Calculated properties

The band of the Si-F stretch of F bonded to Si (mixed with the motion of the slab's own bonds; 8 modes per cell) on α-cristobalite SiO2(101) with 4.9 F per nm² (lateral cell size 1.6 nm²) was studied in rev-vdW-DF2 (remark: such values missed their lab check in r2SCAN+rVV10), where its harmonic vibrational frequency (intensity-weighted average) equals 940 cm⁻¹.
The reaction [C2H5O]* + Mo(PhEt)2 → [C2H5O]Mo(PhEt)* + PhEt (Mo(PhEt)2 = bis(ethylbenzene)molybdenum) at a full inhibitor layer of ethanol (bound by EtOH + OH* → C2H5O* + H2O; 5.4 per nm²) on a-Al2O3 (7.2 OH/nm²) (surface cell area 1.11 nm², p = 10 Pa) was studied in transition-state theory on r²SCAN+rVV10 (remark: not checked against measurements; an unconfirmed saddle; crowded by its periodic images; one patch of a glass that a learned potential made; the slab has a lower form; with estimated vibrations), where its activation energy of the reaction from the adsorbed state, from the local Arrhenius slope at 250 °C equals 2.70 eV, its log10 of the pre-exponential factor for the reaction from the adsorbed state in s⁻¹ at 250 °C equals 12.2 and its log10 of the rate constant from the adsorbed state in s⁻¹ at 250 °C equals -13.8.
Si3Ge (P-4m2) with In on 1.04% of the Si sites (3.8×10²⁰ cm⁻³) (ordered alloy, periodic array of neutral dopants, site beside 2 Si and 2 Ge, at the undoped r2SCAN lattice, site symmetry mm2, no spin-orbit coupling) was studied in TASK on r²SCAN geometries (remark: not checked against measurements; another form is close in energy, and other methods may prefer it), where its EV − EF (undoped host with the same number of holes in jellium) equals 0.209 eV.
Within r²SCAN, oxygen vacancy near the a-SiO2/a-InGaZnO4 interface (6.4 Å into the amorphous InGaZnO4 from interface 1, total charge 0, reaction: the O vacancy + H2 → 2 H on its cations) (remark: one path at one site in one model; may include a change elsewhere in the stack; not checked against measurements) is found to have an activation energy for the reverse reaction, Ea,r of 1.26 eV.
Within B2GP-PLYP-D3(BJ)//ωB97X-D3(BJ), the gas-phase electron–CoBr2 collision process yielding the CoBr⁺ fragment ion, a neutral Br atom and 2 free electrons (remark: not checked against measurements) is found to have a 0 K thermochemical limit for the reaction of 12.13 eV.
A Zn atom (neighbours O at 2.02, 2.05, 2.06 and 2.24 Å; H at 1.76 Å; nearest metal Zn at 2.76 Å; 1.76 Å from the defect) at interstitial H (charge 0; as H on metal; nearest metals Zn at 1.7 Å, Zn at 1.8 Å, Zn at 2.5 Å, Zn at 2.8 Å and Zn at 2.8 Å) in a-InZnO (In:Zn = 1:3) was studied in r²SCAN (remark: a learned potential made the glass; the structure isn't a minimum in HSE06; this form is never the stable one in HSE06), where its s-projected atomic spin population (PAW sphere) equals -0.007 electrons, its p-electron spin moment of the atom within its PAW sphere equals 0.019 electrons and its d component of the site-projected spin magnetisation (PAW sphere) equals 0.046 electrons.
P on O's site in ZnInGaO4 (R3m) (on the 3a site with 3 Ga neighbours at a mean 1.91 Å, in the growth that favours it most, with chemical potentials relative to the elements of -1.35 eV for P and -3.07 eV for O) was studied in r²SCAN with HSE06 band edges (remark: a lower state may be missing; not checked against measurements), where its formation energy in the +1 charge state with the Fermi level at the valence band maximum equals 1.34 eV and its formation energy in the -1 charge state with the Fermi level at the valence band maximum equals 7.26 eV.
a free-standing (100) film of 8 cation layers cut from non-polar orthorhombic (Pbcn) HfO2 (indexed on a 4.9 × 5.7 × 5.2 Å cell, bare) was studied in HSE06 on r²SCAN+rVV10 geometries (remark: not checked against measurements; the k-mesh can miss a band edge), where its E_vac − E_CBM(bulk) averaged over both faces equals 2.40 eV.
an m-ZrO2 (001) slab in vacuum (P21/c, 4 cation layers) (H2O uptake: 2 per 27 Å² per face) was studied in LDA on r²SCAN+rVV10 geometries (remark: the same calculation in r2SCAN+rVV10 missed its lab check), where its surface energy per unit area (mean of both faces, relative to the crystal and free H2O at 0 K) equals -0.4 J/m² and its adsorption energy per H2O relative to the bare film (negative if favorable) equals -1.838 eV.
The recoil ejection of Si from the surface of H/Si(111) with one H atop every surface Si atom (kick along the outward normal to the Si atom, which has 4 Si-Si bonds to the surface and lies 2.26 Å below the highest atom, 1.15 nm² cell at 0 K) was studied in r²SCAN molecular dynamics (remark: this method missed its lab check on differences between elements' cohesive energies), where its Eth for recoil ejection equals 12.9 eV and its Eth(recoil)/E_removal(frozen atoms) equals 1.40.
Within r²SCAN with half a core hole, an O atom (neighbours Ga at 1.83 Å (which has 4 O), Ga at 1.91 Å (5 O), Ga at 1.93 Å (6 O)) in amorphous Ga2O3 (defect-free, quenched sample 2, 1 eV broadening, energy scale calibrated to ZnO's measured peak) (remark: not checked against measurements; a learned potential made the glass) is found to have a cross section at the 1st of 3 maxima in the O K-edge NEXAFS spectrum of 1.33 Mb, a σ_peak (O K-edge, 2nd of 3 peaks) of 1.01 Mb and an absolute height of the 3rd of 3 oxygen K-edge absorption peaks of 0.79 Mb.
Within PBE0-D3(BJ)/SMD//B3LYP-D4, the aqueous cleavage of the Hf-O bond of Hf(OH)3-OHf(OH)3 (a cluster model of HfO2) by HCl (3 further explicit waters, etchant at 1 mol/L, its parts already together, a path on which the metal first binds the new group) (remark: this method missed its lab check; the metal has fewer neighbors than in many solids, so may react far more easily than its film; the metal may hold too few waters; ωB97M-V's barriers on metals are below measured ones; forms with a further bridge, which can be much lower, were left out) is found to have a ΔG‡(25 °C, largest rise from reactants or any earlier minimum) of 50.0 kJ/mol and a log10 of the reaction rate per bond in 1/s from the Eyring equation at 25 °C with the preassociated etchant complex at 1 M of 4.0.